Simulation summary

gallium nitride (GaN), complex of a manganese-on-gallium substitution and a fluorine-on-nitrogen substitution, charge +2, spin 2, about Cs symmetry, nucleus: Ga with 4 N at 1.93 to 1.98 Å, 3.13 Å from the atom with the most spin, mean of 2 alike
functional: DD-PBE0 on HSE06 geometries
quadrupole coupling eQVzz/h of ⁶⁹Ga: 13.1 MHz
net spin on the atom (in its Voronoi cell): 0.003 electrons

beta-Ga2O3 (space group C2/m), Ge on Ga's site next to Ti on Ga's site, charge +1, spin 1/2, on the Ga site with 4 O at a mean 1.84 Å and the Ga site with 6 O at a mean 2.00 Å, about C1 symmetry, nucleus: Ga with 4 O at 1.82 to 1.88 Å, 3.32 Å from the atom with the most spin
functional: r2SCAN on HSE06 geometries
quadrupole coupling eQVzz/h of ⁶⁹Ga: 23.7 MHz
net spin on the atom (in its Voronoi cell): 0.004 electrons